DFT results

With PET-OMat-S (machine-learned potential), we obtain for cubic Na2O (No. 224) a shear modulus (Hill average) of 16.76 GPa, a Young's modulus (Hill average) of 41.41 GPa, an elastic constant C11 of 35.48 GPa, an elastic constant C12 of 21.34 GPa, an elastic constant C44 of 29.49 GPa and a Poisson's ratio (Hill average) of 0.235.

With DFT-LDA, we obtain for tetragonal SnTiBa2O6 (No. 123) (-1% (110) biaxial strain) a strain normal to the (110) plane of 0.638 %.